Computed values

GaTlLi$_2$Se$_4$ (I$\bar{4}$) was studied in r2SCAN+rVV10, where its Pugh's ductility index (B/G) equals 2.37, its longitudinal elastic wave velocity (v$_l$) equals 3.37 km/s, its transverse elastic wave velocity v$_t$ equals 1.75 km/s, its average sound speed v$_{avg}$ equals 1.96 km/s, its θ$_{Debye}$ equals 200 K and its minimum lattice thermal conductivity κ$_{min}$ equals 0.45 W m⁻¹ K⁻¹.

Within r2SCAN+rVV10, SnZn$_2$CuSe$_4$ (I$\bar{4}$2m) (remark: metallic, and in good metals electrons carry most of the heat) is found to have a Pugh's ductility index (B/G) of 5.38, a longitudinal elastic wave velocity (v$_l$) of 3.72 km/s, a transverse elastic wave velocity v$_t$ of 1.44 km/s, an average sound speed v$_{avg}$ of 1.63 km/s, a θ$_{Debye}$ of 168 K and a minimum lattice thermal conductivity κ$_{min}$ of 0.44 W m⁻¹ K⁻¹.

CeLiF$_5$ (I4$_1$/a) was studied in DFT-r2SCAN, where its Pugh's ductility index (B/G) equals 1.72, its longitudinal elastic wave velocity (v$_l$) equals 4.71 km/s, its transverse elastic wave velocity v$_t$ equals 2.69 km/s, its average sound speed v$_{avg}$ equals 2.99 km/s, its θ$_{Debye}$ equals 382 K and its minimum lattice thermal conductivity κ$_{min}$ equals 1.0 W m⁻¹ K⁻¹.

Within DFT-r2SCAN, calcium gallogermanate (C2) is found to have a Pugh's ductility index (B/G) of 2.73, a longitudinal elastic wave velocity (v$_l$) of 6.18 km/s, a transverse elastic wave velocity v$_t$ of 3.07 km/s, an average sound speed v$_{avg}$ of 3.45 km/s, a θ$_{Debye}$ of 445 K and a minimum lattice thermal conductivity κ$_{min}$ of 1.3 W m⁻¹ K⁻¹.

La$_3$CTe (P2$_1$/m) was studied in r2SCAN+rVV10 (remark: metallic, and in good metals electrons carry most of the heat), where its Pugh's ductility index (B/G) equals 2.08, its longitudinal elastic wave velocity (v$_l$) equals 3.77 km/s, its transverse elastic wave velocity v$_t$ equals 2.04 km/s, its average sound speed v$_{avg}$ equals 2.28 km/s, its θ$_{Debye}$ equals 219 K and its minimum lattice thermal conductivity κ$_{min}$ equals 0.45 W m⁻¹ K⁻¹.

Within r2SCAN+U, ErCu3Fe4O12 (Im-3) is found to have a Pugh's ductility index (B/G) of 2.09, a longitudinal elastic wave velocity (v$_l$) of 7.34 km/s, a transverse elastic wave velocity v$_t$ of 3.97 km/s, an average sound speed v$_{avg}$ of 4.43 km/s, a θ$_{Debye}$ of 614 K and a minimum lattice thermal conductivity κ$_{min}$ of 1.8 W m⁻¹ K⁻¹.

Pt$_9$FeTi$_2$ (P4/mmm) was studied in DFT-r2SCAN (remark: metallic, and in good metals electrons carry most of the heat), where its Pugh's ductility index (B/G) equals 2.30, its longitudinal elastic wave velocity (v$_l$) equals 4.77 km/s, its transverse elastic wave velocity v$_t$ equals 2.50 km/s, its average sound speed v$_{avg}$ equals 2.80 km/s, its θ$_{Debye}$ equals 338 K and its minimum lattice thermal conductivity κ$_{min}$ equals 0.90 W m⁻¹ K⁻¹.

Ca4PBr5 (C2/m) was studied in r2SCAN+rVV10, where its Pugh's ductility index (B/G) equals 1.62, its longitudinal elastic wave velocity (v$_l$) equals 3.83 km/s, its transverse elastic wave velocity v$_t$ equals 2.23 km/s, its average sound speed v$_{avg}$ equals 2.47 km/s, its θ$_{Debye}$ equals 237 K and its minimum lattice thermal conductivity κ$_{min}$ equals 0.48 W m⁻¹ K⁻¹.

Within DFT-r2SCAN, AgPd$_2$Se (Cmcm) (remark: metallic, and in good metals electrons carry most of the heat) is found to have a Pugh's ductility index (B/G) of 5.91, a longitudinal elastic wave velocity (v$_l$) of 3.93 km/s, a transverse elastic wave velocity v$_t$ of 1.46 km/s, an average sound speed v$_{avg}$ of 1.66 km/s, a θ$_{Debye}$ of 191 K and a minimum lattice thermal conductivity κ$_{min}$ of 0.57 W m⁻¹ K⁻¹.

Within DFT-r2SCAN, Ca$_3$P$_4$ (Fdd2) is found to have a Pugh's ductility index (B/G) of 1.52, a longitudinal elastic wave velocity (v$_l$) of 6.22 km/s, a transverse elastic wave velocity v$_t$ of 3.68 km/s, an average sound speed v$_{avg}$ of 4.08 km/s, a θ$_{Debye}$ of 431 K and a minimum lattice thermal conductivity κ$_{min}$ of 0.95 W m⁻¹ K⁻¹.

Ga$_6$Pt$_4$Ba (P$\bar{6}$m2) was studied in DFT-r2SCAN (remark: metallic, and in good metals electrons carry most of the heat), where its Pugh's ductility index (B/G) equals 2.90, its longitudinal elastic wave velocity (v$_l$) equals 4.03 km/s, its transverse elastic wave velocity v$_t$ equals 1.96 km/s, its average sound speed v$_{avg}$ equals 2.20 km/s, its θ$_{Debye}$ equals 251 K and its minimum lattice thermal conductivity κ$_{min}$ equals 0.65 W m⁻¹ K⁻¹.

NaKSO$_4$ (P3m1) was studied in DFT-r2SCAN, where its Pugh's ductility index (B/G) equals 1.93, its longitudinal elastic wave velocity (v$_l$) equals 5.01 km/s, its transverse elastic wave velocity v$_t$ equals 2.77 km/s, its average sound speed v$_{avg}$ equals 3.09 km/s, its θ$_{Debye}$ equals 383 K and its minimum lattice thermal conductivity κ$_{min}$ equals 1.0 W m⁻¹ K⁻¹.

Within DFT-r2SCAN, cesium hexafluorostannate (P$\bar{3}$m1) is found to have a Pugh's ductility index (B/G) of 2.05, a longitudinal elastic wave velocity (v$_l$) of 2.94 km/s, a transverse elastic wave velocity v$_t$ of 1.60 km/s, an average sound speed v$_{avg}$ of 1.78 km/s, a θ$_{Debye}$ of 198 K and a minimum lattice thermal conductivity κ$_{min}$ of 0.48 W m⁻¹ K⁻¹.

Within DFT-r2SCAN, NaP (P212121) is found to have a Pugh's ductility index (B/G) of 2.04, a longitudinal elastic wave velocity (v$_l$) of 4.85 km/s, a transverse elastic wave velocity v$_t$ of 2.64 km/s, an average sound speed v$_{avg}$ of 2.95 km/s, a θ$_{Debye}$ of 317 K and a minimum lattice thermal conductivity κ$_{min}$ of 0.73 W m⁻¹ K⁻¹.

Within r2SCAN+U+rVV10, K3TiCl6 (P21/c) is found to have a Pugh's ductility index (B/G) of 2.13, a longitudinal elastic wave velocity (v$_l$) of 3.93 km/s, a transverse elastic wave velocity v$_t$ of 2.11 km/s, an average sound speed v$_{avg}$ of 2.36 km/s, a θ$_{Debye}$ of 235 K and a minimum lattice thermal conductivity κ$_{min}$ of 0.51 W m⁻¹ K⁻¹.

Within DFT-r2SCAN, Rh$_4$InLiO$_8$ (F$\bar{4}$3m) is found to have a Pugh's ductility index (B/G) of 3.37, a longitudinal elastic wave velocity (v$_l$) of 5.82 km/s, a transverse elastic wave velocity v$_t$ of 2.68 km/s, an average sound speed v$_{avg}$ of 3.02 km/s, a θ$_{Debye}$ of 398 K and a minimum lattice thermal conductivity κ$_{min}$ of 1.2 W m⁻¹ K⁻¹.

Within r2SCAN+rVV10, AlMgC (R$\bar{3}$m) (remark: metallic, and in good metals electrons carry most of the heat) is found to have a Pugh's ductility index (B/G) of 2.16, a longitudinal elastic wave velocity (v$_l$) of 7.99 km/s, a transverse elastic wave velocity v$_t$ of 4.28 km/s, an average sound speed v$_{avg}$ of 4.78 km/s, a θ$_{Debye}$ of 595 K and a minimum lattice thermal conductivity κ$_{min}$ of 1.6 W m⁻¹ K⁻¹.

GaTi$_8$Ge$_2$ (C2/m) was studied in DFT-r2SCAN (remark: metallic, and in good metals electrons carry most of the heat), where its Pugh's ductility index (B/G) equals 2.23, its longitudinal elastic wave velocity (v$_l$) equals 5.76 km/s, its transverse elastic wave velocity v$_t$ equals 3.05 km/s, its average sound speed v$_{avg}$ equals 3.41 km/s, its θ$_{Debye}$ equals 399 K and its minimum lattice thermal conductivity κ$_{min}$ equals 1.0 W m⁻¹ K⁻¹.

CoCu$_2$F$_6$ (Cc) was studied in r2SCAN+U, where its Pugh's ductility index (B/G) equals 2.55, its longitudinal elastic wave velocity (v$_l$) equals 4.37 km/s, its transverse elastic wave velocity v$_t$ equals 2.22 km/s, its average sound speed v$_{avg}$ equals 2.49 km/s, its θ$_{Debye}$ equals 325 K and its minimum lattice thermal conductivity κ$_{min}$ equals 0.95 W m⁻¹ K⁻¹.

Ru$_2$Y$_2$B$_2$C (C2/m) was studied in DFT-r2SCAN (remark: metallic, and in good metals electrons carry most of the heat), where its Pugh's ductility index (B/G) equals 1.95, its longitudinal elastic wave velocity (v$_l$) equals 5.96 km/s, its transverse elastic wave velocity v$_t$ equals 3.29 km/s, its average sound speed v$_{avg}$ equals 3.67 km/s, its θ$_{Debye}$ equals 444 K and its minimum lattice thermal conductivity κ$_{min}$ equals 1.2 W m⁻¹ K⁻¹.

Within DFT-r2SCAN, Pd$_5$TaAs (P4/mmm) (remark: metallic, and in good metals electrons carry most of the heat) is found to have a Pugh's ductility index (B/G) of 3.84, a longitudinal elastic wave velocity (v$_l$) of 4.49 km/s, a transverse elastic wave velocity v$_t$ of 1.97 km/s, an average sound speed v$_{avg}$ of 2.23 km/s, a θ$_{Debye}$ of 263 K and a minimum lattice thermal conductivity κ$_{min}$ of 0.74 W m⁻¹ K⁻¹.

Within DFT-r2SCAN, Ca8Pt2Au3 (Cmmm) (remark: metallic, and in good metals electrons carry most of the heat) is found to have a Pugh's ductility index (B/G) of 2.85, a longitudinal elastic wave velocity (v$_l$) of 3.28 km/s, a transverse elastic wave velocity v$_t$ of 1.61 km/s, an average sound speed v$_{avg}$ of 1.80 km/s, a θ$_{Debye}$ of 179 K and a minimum lattice thermal conductivity κ$_{min}$ of 0.40 W m⁻¹ K⁻¹.

Y3MnIn3Ge2 (P-62m) was studied in DFT-r2SCAN (remark: metallic, and in good metals electrons carry most of the heat), where its Pugh's ductility index (B/G) equals 1.60, its longitudinal elastic wave velocity (v$_l$) equals 4.56 km/s, its transverse elastic wave velocity v$_t$ equals 2.66 km/s, its average sound speed v$_{avg}$ equals 2.95 km/s, its θ$_{Debye}$ equals 312 K and its minimum lattice thermal conductivity κ$_{min}$ equals 0.69 W m⁻¹ K⁻¹.

V4Mo3Ru (Pmmm) was studied in DFT-r2SCAN (remark: metallic, and in good metals electrons carry most of the heat), where its Pugh's ductility index (B/G) equals 2.45, its longitudinal elastic wave velocity (v$_l$) equals 6.61 km/s, its transverse elastic wave velocity v$_t$ equals 3.40 km/s, its average sound speed v$_{avg}$ equals 3.81 km/s, its θ$_{Debye}$ equals 470 K and its minimum lattice thermal conductivity κ$_{min}$ equals 1.3 W m⁻¹ K⁻¹.

Within r2SCAN+U, NiZnF$_4$ (P$\bar{1}$) is found to have a Pugh's ductility index (B/G) of 2.53, a longitudinal elastic wave velocity (v$_l$) of 5.22 km/s, a transverse elastic wave velocity v$_t$ of 2.66 km/s, an average sound speed v$_{avg}$ of 2.98 km/s, a θ$_{Debye}$ of 396 K and a minimum lattice thermal conductivity κ$_{min}$ of 1.2 W m⁻¹ K⁻¹.

Within DFT-r2SCAN, Hf2NbB2 (P4/mbm) (remark: metallic, and in good metals electrons carry most of the heat) is found to have a Pugh's ductility index (B/G) of 1.55, a longitudinal elastic wave velocity (v$_l$) of 5.60 km/s, a transverse elastic wave velocity v$_t$ of 3.29 km/s, an average sound speed v$_{avg}$ of 3.65 km/s, a θ$_{Debye}$ of 452 K and a minimum lattice thermal conductivity κ$_{min}$ of 1.2 W m⁻¹ K⁻¹.

Within r2SCAN+rVV10, Bi$_2$Ge$_3$Se$_6$ (R3m) (remark: metallic, and in good metals electrons carry most of the heat) is found to have a Pugh's ductility index (B/G) of 1.74, a longitudinal elastic wave velocity (v$_l$) of 2.96 km/s, a transverse elastic wave velocity v$_t$ of 1.69 km/s, an average sound speed v$_{avg}$ of 1.88 km/s, a θ$_{Debye}$ of 190 K and a minimum lattice thermal conductivity κ$_{min}$ of 0.41 W m⁻¹ K⁻¹.

Y2AgO2 (I4/mmm) was studied in DFT-r2SCAN (remark: metallic, and in good metals electrons carry most of the heat), where its Pugh's ductility index (B/G) equals 2.27, its longitudinal elastic wave velocity (v$_l$) equals 4.77 km/s, its transverse elastic wave velocity v$_t$ equals 2.51 km/s, its average sound speed v$_{avg}$ equals 2.81 km/s, its θ$_{Debye}$ equals 318 K and its minimum lattice thermal conductivity κ$_{min}$ equals 0.79 W m⁻¹ K⁻¹.

Within DFT-r2SCAN, GaAg$_2$Mg$_3$Y$_3$ (P$\bar{6}$2m) (remark: metallic, and in good metals electrons carry most of the heat) is found to have a Pugh's ductility index (B/G) of 3.34, a longitudinal elastic wave velocity (v$_l$) of 4.18 km/s, a transverse elastic wave velocity v$_t$ of 1.93 km/s, an average sound speed v$_{avg}$ of 2.18 km/s, a θ$_{Debye}$ of 227 K and a minimum lattice thermal conductivity κ$_{min}$ of 0.55 W m⁻¹ K⁻¹.

RhAl$_2$La$_3$O$_9$ (P$\bar{3}$m1) was studied in DFT-r2SCAN, where its Pugh's ductility index (B/G) equals 1.99, its longitudinal elastic wave velocity (v$_l$) equals 7.01 km/s, its transverse elastic wave velocity v$_t$ equals 3.85 km/s, its average sound speed v$_{avg}$ equals 4.29 km/s, its θ$_{Debye}$ equals 569 K and its minimum lattice thermal conductivity κ$_{min}$ equals 1.6 W m⁻¹ K⁻¹.

gallium vanadate (C2/m) was studied in DFT-r2SCAN, where its Pugh's ductility index (B/G) equals 2.49, its longitudinal elastic wave velocity (v$_l$) equals 7.38 km/s, its transverse elastic wave velocity v$_t$ equals 3.78 km/s, its average sound speed v$_{avg}$ equals 4.23 km/s, its θ$_{Debye}$ equals 561 K and its minimum lattice thermal conductivity κ$_{min}$ equals 1.6 W m⁻¹ K⁻¹.

TaCuGe2 (P4/nmm) was studied in DFT-r2SCAN (remark: metallic, and in good metals electrons carry most of the heat), where its Pugh's ductility index (B/G) equals 1.95, its longitudinal elastic wave velocity (v$_l$) equals 5.01 km/s, its transverse elastic wave velocity v$_t$ equals 2.76 km/s, its average sound speed v$_{avg}$ equals 3.08 km/s, its θ$_{Debye}$ equals 371 K and its minimum lattice thermal conductivity κ$_{min}$ equals 0.96 W m⁻¹ K⁻¹.